Computed values

* BiLiNbO6Sc (No. 6): WC (remark: doubtful: it includes the strain energy of another functional's geometry) energy relative to the composition-weighted average of LiBi2NbO6 and LiSc2NbO6 in their Pm forms -43.43 meV atom⁻¹